{"formula": "Ru4RhGa5", "sg": "P4/mmm", "xc": "DFT (r2SCAN)", "optical dielectric constant (real part, 633 nm)": 1.6, "imaginary permittivity ε″ at 633 nm": 7.0}
{"formula": "Cs2ThS3", "sg": "C2/m", "xc": "r2SCAN+rVV10", "hull distance [meV atom⁻¹]": 0.0, "E_coh per atom [eV/atom]": 4.80, "calculated density [g/cm3]": 4.87, "formation energy with SOC [eV/atom]": -1.940}
{"formula": "K2CrI4", "sg": "I4/mmm", "xc": "r2SCAN+U+rVV10", "Cr NQCC (absolute value) [MHz]": 8.05, "highest zero-field quadrupole resonance frequency of the Cr nuclei [MHz]": 4.02}
{"formula": "Hf2TiC2", "sg": "C2/m", "xc": "DFT (r2SCAN)", "bulk modulus B [GPa]": 187}